DFT results

Crystal, Symmetry, Functional, Volume [Å³/atom]
Ag2PbGeO4, No. 23, HSE06 hybrid DFT, 15.0
LaAgGe2Al, No. 119, r2SCAN meta-GGA, 20.8
Cd2PtPd2O8, No. 12, r2SCAN meta-GGA, 12.6
NaAg2ScCl6, R3, MACE-MPA-0 (machine-learned potential), 25.0